Computed values

* InAl3Ga2N6 (Pm): LDA (remark: doubtful: it includes the strain energy of another functional's geometry) mixing enthalpy with respect to Pm InGa5N6 and Pm InAl5N6 -4.839 meV per atom